DFT results

Q: What does r2SCAN meta-GGA give for tetragonal Sr2Ag3Sn4Ge [P-4m2]?
A: The number of electrons in occupied 4s states per Ge atom is 1.6, the mean energy of the filled germanium 4s states measured from the Fermi level is -8.41 eV, the number of electrons in occupied 4p states per Ge atom is 2.8 and the mean energy of the filled germanium 4p states measured from the Fermi level is -3.60 eV.

Task: estimate the r2SCAN+rVV10 result for orthorhombic MgSe (magnesium selenide) [Pmmn].
Answer: convex hull distance ΔE_hull 100 meV atom⁻¹, E_coh per atom 3.63 eV per atom and D_calc 3.09 g/cm^3
When MgSe (phase not stated) is measured, the cohesive energy is 662 kJ/mol (heats of formation). When MgSe (rock salt, Fm-3m) is measured, the density is 4.21 g/cm³.

Q: What does r2SCAN meta-GGA give for tetragonal Ti2V2Co [I4/mmm]?
A: The largest spin magnetic moment in an atom-centered sphere is 1.19 μB.

Task: estimate the r2SCAN meta-GGA result for orthorhombic Ce2AcPt4 [Immm].
Answer: electronic density of states N(EF) with SO coupling 1.34 per eV per atom

Task: estimate the r2SCAN meta-GGA result for cubic YSc3O6 [Ia-3].
Answer: energy offset between the first and second valence bands 0.00 eV

Task: estimate the r2SCAN+rVV10 result for PdRhSe4 [P2/m].
Answer: interband part of Im ε(ω) at a photon energy of 3 eV 14 and interband part of Im ε(ω) at a photon energy of 5 eV 4.3

Task: estimate the r2SCAN meta-GGA result for LaPdAuIn [R3m].
Answer: wavelength of the reflectance dip 460 nm and reflectivity at the dip 34 %

Task: estimate the r2SCAN meta-GGA result for monoclinic CaZrGe2O7 [C2].
Answer: m* of holes at 31° from the a-axis 1.6 mₑ, effective mass of holes at 31° to the ab-plane normal 7.5 mₑ and mh* (∥ b) 11 mₑ